Computed values

one-shot HSE06 on r2SCAN+rVV10 orbitals and geometries gives a free-standing (010) film of 6 cation layers cut from antipolar orthorhombic (Pbca) Hf0.5Zr0.5O2 (indexed on a 10.0 × 5.2 × 5.1 Å cell, Hf and Zr in alternate planes, with 2 HF taken up on each face per 51 Å² cell) (remark: not checked against measurements; the bare film is only metastable) a binding energy per adsorbed HF relative to the pristine film (negative for favorable binding) of -2.468 eV.